First-principles data

crystal	symmetry	case	theory	remark	result
bare W(110)	-	C atom (bonded to H, N and 2 C; one of 2 alike) of intact adsorbed SiH3(NiPr2), coverage 0.88 per nm²	PBEsol ΔSCF on r²SCAN+rVV10 geometries	its lab check passed, but had no case like this; partly dissociated, with a bond stretched by over 18%; at best metastable, as a reacted form is lower; the hole is probably overscreened in this small cell; a charge-transfer final state, so the main line may lie higher	C 1s binding energy (referenced to the Fermi level, calibrated to one measured line) 285.80 eV
ZrSSe (Se-Zr-S from the top) on GaSe in the AbbA CaB stacking	-	sites labeled bottom to top, uppercase for anions and lowercase for cations, strained to the same lattice parameter	HSE06 on r²SCAN+rVV10 geometries	not checked against measurements	valence band edge E$_v$ relative to the upper vacuum level (at fractional position 0.18 along the line from Γ to K) -6.289 eV; contribution of layer 1 from the bottom to the valence band maximum 90 %; contribution of layer 2 from the bottom to the valence band maximum 10 %; E$_C$(M) − E$_{vac}$,top -5.027 eV; layer-projected weight of the conduction band minimum (CBM) on layer 1 from the bottom 1 %; layer-projected weight of the conduction band minimum (CBM) on layer 2 from the bottom 99 %
HfSiO$_4$	I4$_1$/amd	point defect Y$_{\mathrm{Hf}}$, charge 0, spin 1/2, about C1 symmetry, nucleus: O with 1 Si at 1.64 Å and 2 Hf at 2.14 to 2.26 Å, 2.66 Å from the atom with the most spin	DD-PBE0 on HSE06 geometries	the defect's images may have set the spin's place	isotropic hyperfine parameter a for ¹⁷O -5.39 MHz; axial component of the ¹⁷O hyperfine tensor, (A∥ − A$_{iso}$)/2 -2.53 MHz; ¹⁷O nuclear quadrupole coupling e²Qq/h 3.40 MHz; Voronoi spin population of the atom 0.013 electrons
single Fe atom adsorbed at the B step edge (triangular microfacet) of Ti(0001)	-	-	r²SCAN+rVV10	this method missed its lab check on barriers; the adatom is metastable, as it's lower once it enters or rearranges the surface; functionals disagree on its spin	diffusion barrier for hopping along the lower step edge 0.134 eV; activation energy for hopping down over the step edge, starting at the upper edge 1.351 eV; step-descent barrier by exchange, from the upper step edge 0.189 eV
Al(dmap)(CH3)2 adsorbed on Al/Ni-terminated NiAl(110) precovered with 2.4 dmap per nm²	-	1.64 nm² cell, dmap: 1-dimethylamino-2-propoxide	r²SCAN+rVV10//rev-vdW-DF2	the same calculation in rev-vdW-DF2 missed its lab check on clean surfaces; the layer has a lower arrangement that the search missed	adsorbate binding energy (negative = attractive) -0.57 eV
ZrO$_2$ (polar orthorhombic Pca2₁) doped with La on 6.25% of the cation sublattice and charge-balanced by vacancies on 1.56% of O sites	-	lattice-matched to the polar phase's (111) plane under -3% biaxial strain, own minimum-energy orientation, cation disorder from a single Zr$_{30}$La$_2$O$_{63}$ SQS	r²SCAN+rVV10	not checked against measurements	pseudocubic lattice parameter, shortest axis 5.061 Å; intermediate-length cell edge in the pseudocubic setting 5.101 Å; length of the longest pseudocubic cell edge 5.234 Å
monoclinic ZrO$_2$	P2$_1$/c	point defect S$_{\mathrm{O}}$, charge +3, spin 1/2, on the O site with 3 Zr at a mean 2.09 Å, about C1 symmetry, nucleus: O with 3 Zr at 2.11 to 2.27 Å and 1 S at 2.20 Å, 2.2 Å from the atom with the most spin	r²SCAN on HSE06 geometries	this charge is never the stable one	¹⁷O nuclear quadrupole coupling e²Qq/h -3.38 MHz; Voronoi spin population of the atom 0.127 electrons
B diffusion along the coincidence interface of Rh(111) with O-terminated α-quartz SiO2(0001)	-	matched at 13:4 surface cells, rotated by 13.9°, SiO2 strained by -1.5% and -1.5%	DFT (PBEsol)	the same calculation in r2SCAN missed its lab check; an idealized interface; metastable, as the host can rebuild around the defect; a path might leave an antisite behind; some host atoms leave their sites in the lowest form	interstitial B migration energy along [$\bar{1}$01] 1.10 eV; interstitial B migration energy along [1$\bar{2}$1] 1.10 eV
reaction of the OH⁻ anion with Ga(OH)F(H$_2$O)–NHGa(OH)$_2$(H$_2$O) (model compound for GaN) that cleaves the Ga–N linkage in water	-	extra explicit H2O: 3, etchant: 1 mol/L, reaction type: hydrolysis	LC-ωPBE-D3(BJ)/SMD//B3LYP-D4	this method missed its lab check; includes the metal's uptake of water; the metal may hold too few waters; forms with a further bridge, which can be much lower, were left out	reactant-complex free energy at 25 °C, referenced to the free reactants -42.3 kJ/mol; Gibbs energy of activation Δ‡G from separated reactants (gallium–nitrogen bond cleavage, T = 25 °C) 15.9 kJ/mol; relative Gibbs energy of the post-reaction complex (25 °C, separated reactants as zero) -50.7 kJ/mol
Te-doped β-Ga$_2$O$_3$ (C2/m, 4.17% of Ga sites substituted, 1.6×10²¹ cm⁻³)	-	periodic supercell, dopant charge state q = 0, site next to 6 O, undoped r2SCAN cell parameters, site point group m, SOC not included	HSE06 on r²SCAN geometries	not checked against measurements; another form is close in energy, and other methods may prefer it	mean energy of the lowest minority-spin Te p level in the conduction band (above the valence band edge) 5.62 eV; bottom of the lowest minority-spin Te p level in the conduction band (above the valence band edge) 5.50 eV; top of the lowest minority-spin Te p level in the conduction band (above the valence band edge) 5.73 eV; filling of the lowest minority-spin Te p level in the conduction band 0.0 %; share on Te of the lowest minority-spin Te p level in the conduction band 45 %
α-Al$_2$O$_3$	-	nearest-neighbor Ca$_{\mathrm{Al}}$–Cl$_{\mathrm{O}}$ pair, charge 0, atom: Al with 5 O at 1.78 to 2.01 Å and 1 Cl at 2.13 Å, 2.1 Å from the defect	r²SCAN ΔSCF	such values missed their lab check, which had only other elements	Al 2p core-level binding energy shift from the defect-free crystal 0.06 eV; initial-state contribution to the Al 2p core-level shift relative to the perfect crystal 0.17 eV; screening contribution to the Al 2p binding-energy shift with respect to the pristine crystal -0.11 eV
rhombohedral LaAlO$_3$	R$\bar{3}$c	point defect Re$_{\mathrm{Al}}$, using elemental reference phases for the atomic chemical potentials	r²SCAN with HSE06 band edges	not checked against measurements	formation energy ΔE$_f$ with the Fermi level at the center of the bandgap 5.64 eV; most stable charge state with the Fermi level at midgap 1 e
gaseous GaClBr2	-	name: dibromochlorogallium	G0W0@ωB97X-D3(BJ)//ωB97X-D3(BJ)	not checked against measurements	binding energy of occupied level 8, counted from the highest, with levels of like energy grouped 15.9 eV; binding energy of occupied level 9, counted from the highest, with levels of like energy grouped 24.4 eV; binding energy of occupied level 10, counted from the highest, with levels of like energy grouped 24.6 eV; binding energy of occupied level 11, counted from the highest, with levels of like energy grouped 25.4 eV; binding energy of occupied level 12, counted from the highest, with levels of like energy grouped 28.3 eV; binding energy of occupied level 13, counted from the highest, with levels of like energy grouped 28.3 eV
C–SiH bond scission in cyclo[C(CH$_3$)(SiH)CHCHCHCH]* giving (MeCp)* + SiH* on Si-terminated ZrSi$_2$(021) (lattice axes c < a < b)	-	-	r²SCAN+rVV10//rev-vdW-DF2	not checked against measurements	energy of reaction with all species adsorbed separately -0.70 eV
dissociation of adsorbed Si$_2$H$_6$ into adsorbed SiH$_3$SiH$_2$ and H on the Br-covered, Si-terminated TaSi$_2$(10$\bar{1}$2) surface (7.9 Br nm⁻²)	-	A = 1.53 nm²	harmonic transition-state theory on RPBE//rev-vdW-DF2	the surface itself rearranges; it may split as it lands; the layer has a lower arrangement that the search missed; the saddle has no imaginary mode on a rigid slab; the layer rearranges into a higher form than its reference, and a lower one may exist; may include a further rebuilding of the surface; DFT didn't follow the whole path; the reactant is unbound in this method, so this means little	base-10 logarithm of the forward reaction rate constant in s⁻¹ at 200 °C -10.4; base-10 logarithm of the forward reaction rate constant in s⁻¹ at 300 °C -6.8; base-10 logarithm of the forward reaction rate constant in s⁻¹ at 400 °C -4.3
indium gallium oxide (amorphous, 1 In per 1 Ga)	-	O atom (bonded to 1 In and 2 Ga; to 3 Ga without the defect; 3.94 Å from the defect) at an O vacancy holding one H (charge -1; as H on metal; the missing O was bonded to 1 In and 2 Ga; nearest metals Ga at 1.7 Å, In at 2.0 Å, Ga at 3.0 Å, Ga at 3.5 Å and Ga at 3.5 Å)	LAK on r²SCAN geometries	such values missed their lab check; a learned potential made the glass; it may ionize in a larger cell; metals trap two of the electrons, and in HSE06 such forms are almost never as stable as charge +1; includes a lasting rearrangement of the glass	C_Q (e²qQ/h) of ¹⁷O 3.62 MHz
gaseous SiI2(NH2)2	-	-	ωB97X-D3(BJ)	-	net dipole moment 2.34 D
gas-phase reaction HfCp2Cl2 + SiH(OSiH3)3 → HfHCpCl2 + Si(OSiH3)3(cyclo[CHCHCHCHCH])	-	second reactant: a molecular model of a hydride; surface modeled: silica	PBE0-D3(BJ)//ωB97X-D3(BJ)	not checked against measurements	enthalpy of reaction at 298 K 135.2 kJ/mol
single Cs atom on free-standing ML h-BN with an N-rich 5-7 tilt grain boundary (N-N bonds, misorientation 21.8°)	-	where the adatom comes to rest after approaching the upper face	r²SCAN+rVV10	this method missed its lab check	z coordinate relative to the sheet's mid-plane 3.26 Å
Ru(0001), with a full layer of H in fcc hollows	-	surface Ru atom (bonded to 3 H and 9 Ru, and to Si of the adsorbate; 0.2 Å above the adsorbate-free surface's top heavy atom) beside intact adsorbed SiF2, coverage 0.99 per nm²	r²SCAN on r²SCAN+rVV10 geometries	a bond of the surface opens	ground-state partial charge on Ru from Bader analysis 0.09 e; Bader charge on Ru in the core-hole state, including the charge of the hole -0.21 e
AlN(0001) with 3/4 ML of F (1 ML = one per top-layer Al atom)	-	O atom (bonded to C) of intact adsorbed CO, coverage 1.00 × 10¹⁴ cm⁻²	HSE06 ΔSCF on r²SCAN+rVV10 geometries	not checked against measurements; the slab has an unscreened polarization field; a bond of the surface opens; less sure, as electrons probably drifted into a level that the hole pulls down	O 1s XPS chemical shift referenced to the O atom bonded to C in the free CO molecule -0.70 eV
the reaction AlH(CH3)2* → AlH(CH3)* + CH3* on Al/Sc-terminated Al3Sc(111) precovered with 8.6 Cl per nm²	-	1.16 nm² cell	r²SCAN+rVV10//rev-vdW-DF2	this method puts whole depositions too far uphill; an adsorbed state may be short-lived	energy of reaction with all species adsorbed separately -0.12 eV
AlH2(MeCp) adsorbed on Al-terminated D023-ZrAl3(110)	-	-	detailed balance with unit sticking on r²SCAN+rVV10//rev-vdW-DF2	the same calculation in rev-vdW-DF2 missed its lab check on binding energies	log10 k$_{des}$(200 °C) in s⁻¹ -9.9; log10 k$_{des}$(300 °C) in s⁻¹ -4.9; log10 k$_{des}$(400 °C) in s⁻¹ -1.5
gas-phase dissociative ionization e⁻ + TeH(hmds) → Te(hmds)⁺ + H + 2 e⁻	-	hmds: bis(trimethylsilyl)amido	ωB97M-V//ωB97X-D3(BJ)	not checked against measurements	E$_{th}$ (thermochemical, 0 K) 9.81 eV